Simulation summary

Within PBEsol ΔSCF on r2SCAN+rVV10 geometries, a surface Ga atom (bonded to 4 O, and to Cl of the adsorbate; 2.1 Å below the adsorbate-free surface's top heavy atom) beside intact adsorbed ZrCl4 on bare a-InGaZnO4 surface (areal coverage of 0.86 per square nanometer) (remark: its lab check passed, but had no case like this; one small patch, and a learned potential made the glass; its calibration, in a metal, may not carry over) is found to have a binding energy E_b of the gallium 2p3/2 level with respect to the vacuum level of the surface without adsorbates (calibrated to one measured line) of 1123.29 eV.
The band of the O-H stretch of OH bonded to Hf and Si (one mode per cell) at the reacting site before the step Hf-O-H* + HfCl4 → Hf-O-HfCl3* + HCl (earlier: HfCl4 binds at O-H and loses Cl as HCl, then H2O replaces the grafted group's Cl with OH, releasing HCl (three times)) on (101)-oriented alpha-cristobalite SiO2 with 4.9 Q3 Si-OH surface sites per nm² (lateral cell size 1.6 nm²) was studied in PBEsol (remark: not checked against measurements), where its out-of-plane IR intensity per cell equals 23 km/mol.